- (0001) γ-indium monoselenide surface (R3m, no. 160): the study of adsorption in HSE06 (starting from r2SCAN+rVV10's structures) HSE06 ΔE$_{ads}$(C) 7.17 eV
- (110) In$_{2}$GeS surface (I$\bar{4}$2d, no. 122): the study of adsorption in HSE06 (starting from r2SCAN's structures) HSE06 ΔE$_{ads}$(C) 4.22 eV